First-principles data

diamond cubic Si [Fd-3m], Ge on Si's site next to Zn on Si's site, charge +1, spin 3/2, about C3v symmetry, nucleus: Si with 4 Si at 2.36 Å, 5.95 Å from the atom with the most spin, mean of 6 alike; DD-PBE0 on HSE06 geometries (remark: the ground state is unsure; probably depends on the cell's size; sensitive to the k-mesh; the isotropic part lacks core polarization); Si-29 contact hyperfine constant -2.19 MHz; ²⁹Si anisotropic HFCC A_aniso (A∥ = A_iso + 2A_aniso) -1.44 MHz